Calculated properties

Formula, System, Method, Remark, Result
Ir(111)/NbSi2(0001) (fcc/C40) heterointerface, "bottom layer first, 3 lower to 1 upper surface cells, strain at most 0.9%, close-packed rows parallel", r²SCAN, an idealized interface, bottom Ir net Bader charge per unit interface area -8.1 e/nm²; areal net Bader charge of the upper NbSi2 8.1 e/nm²
the fcc Ir(111) / CsCl-type NiAl(110) junction, "listed from the bottom up, matched at 13:7 surface cells, strained by up to 1.4%, close-packed rows parallel", r²SCAN, an idealized interface, bottom Ir net Bader charge per unit interface area -7.7 e/nm²; areal net Bader charge of the upper NiAl 7.7 e/nm²
fcc Ir(111) / ~10 Å melt-quenched Ta3SiN2 / fcc Ir(111) junction, "lowest-energy of 3 small models, layers bottom-up, close-packed directions parallel, leads aligned", r²SCAN, a learned potential made the glass, "bottom Ir net Bader charge per unit interface area -7.7 e/nm²; net Bader charge of the Ta3SiN2 normalised by interface area 14.8 e/nm²; Bader charge transfer per unit area, top Ir (positive when this Ir donates electrons) -7.1 e/nm²"
fcc Ir(111) / one sheet of h-BN / fcc Ir(111) junction, "listed from the bottom up, matched at 13:16:13 surface cells, strained by up to 1.2%, each crystal's close-packed rows turned from the last one's by 14° then 14°, the two leads twinned, taking the sheet's zigzag rows", r2SCAN+rVV10, an idealized interface, "bottom Ir net Bader charge per unit interface area -0.1 e/nm²; net Bader charge per area of the h-BN 0.1 e/nm²; Bader charge transfer per unit area, top Ir (positive when this Ir donates electrons) -0.1 e/nm²"